Calculated properties

gas-phase dissociative ionization e⁻ + HNsBu2 → CH3CH2CHNHCH(CH3)CH2CH3⁺ + CH3 + 2 e⁻, parent molecule: di-sec-butylamine by PBE0-D3(BJ)//ωB97X-D3(BJ) -> thermodynamic threshold (T = 0 K) 8.26 eV
the gas-phase dissociative ionization e⁻ + RuO3F → RuO3 + F⁺ + 2 e⁻ by PBE0-D3(BJ)//ωB97X-D3(BJ) (remark: not checked against measurements) -> thermodynamic threshold (T = 0 K) 20.52 eV
gas-phase ion-pair formation e⁻ + In(OMe)3 → In(OMe)2⁻ + OCH3⁺ (rearranged) + e⁻ by PBE0-D3(BJ)//ωB97X-D3(BJ) (remark: not checked against measurements) -> thermodynamic threshold (T = 0 K) 7.48 eV
dissociation of an isolated SOI2 molecule into SI2 and O⁻ upon capture of a free electron by r2SCAN-D4//ωB97X-D3(BJ) (remark: not checked against measurements) -> thermodynamic threshold (T = 0 K) 2.74 eV
gas-phase DI channel e⁻ + MoOCl → 2e⁻ + MoO⁺ + Cl by PBE0-D3(BJ)//ωB97X-D3(BJ) (remark: not checked against measurements; a ground state's spin is unsure) -> thermodynamic threshold (T = 0 K) 12.29 eV
gas-phase dissociative ionization e⁻ + triaz → (CH3)2CHNNN⁺ + iPr + 2 e⁻, parent molecule: the neutral radical of the 1,3-diisopropyltriazenido ligand by B2GP-PLYP-D3(BJ)//ωB97X-D3(BJ) (remark: not checked against measurements) -> thermodynamic threshold (T = 0 K) 9.83 eV
gas-phase dissociative electron attachment e⁻ + MoCp2(OMe) → MoCp2 + OCH3⁻ by r2SCAN-D4//ωB97X-D3(BJ) (remark: not checked against measurements) -> thermodynamic threshold (T = 0 K) 1.28 eV
gas-phase ion-pair formation e⁻ + Et2S2 → CH3CH2SSCH2CH2⁺ (rearranged) + H⁻ + e⁻, parent molecule: diethyl disulfide by PBE0-D3(BJ)//ωB97X-D3(BJ) (remark: not checked against measurements) -> thermodynamic threshold (T = 0 K) 9.77 eV
dissociative (e,2e) ionization of gas-phase HfF2(NH3) to NH3⁺ and neutral HfF2 by B2GP-PLYP-D3(BJ)//ωB97X-D3(BJ) (remark: not checked against measurements; the spin-orbit correction may lower a closed shell slightly too much) -> thermodynamic threshold (T = 0 K) 10.97 eV
gas-phase dissociative electron attachment e⁻ + Ir(hfac)(C2H4)2 → Ir(C2H4)2 + hfac⁻, hfac: hexafluoroacetylacetonato by PBE0-D3(BJ)//ωB97X-D3(BJ) (remark: not checked against measurements) -> thermodynamic threshold (T = 0 K) 0.06 eV
gas-phase dissociative attachment (e + TiCl3(OSiH3) → SiH3O + TiCl3⁻) by r2SCAN-D4//ωB97X-D3(BJ) (remark: not checked against measurements) -> thermodynamic threshold (T = 0 K) 2.99 eV
reaction VO(NH2)2(g) + e⁻ → VO(NH2)⁺(g) + NH2(g) + 2e⁻ by PBE0-D3(BJ)//ωB97X-D3(BJ) (remark: not checked against measurements) -> thermodynamic threshold (T = 0 K) 11.43 eV
dissociative electron capture by AsI to give As + I⁻ in the gas phase by r2SCAN-D4//ωB97X-D3(BJ) (remark: not checked against measurements) -> thermodynamic threshold (T = 0 K) -0.75 eV
gas-phase dissociative electron attachment e⁻ + c-C5H10 → C5H9 (SMILES [CH]1CCCC1) + H⁻, parent molecule: cyclopentane by PBE0-D3(BJ)//ωB97X-D3(BJ) (remark: not checked against measurements) -> thermodynamic threshold (T = 0 K) 3.30 eV
gas-phase dissociative ionization e⁻ + Sn(iPr) → Sn + iPr⁺ + 2 e⁻ by B2GP-PLYP-D3(BJ)//ωB97X-D3(BJ) (remark: not checked against measurements; an atom's spin-orbit lowering may be too small) -> thermodynamic threshold (T = 0 K) 9.22 eV
gas-phase dissociative electron attachment e⁻ + AlMeI → AlMe + I⁻ by r2SCAN-D4//ωB97X-D3(BJ) (remark: not checked against measurements) -> thermodynamic threshold (T = 0 K) -0.50 eV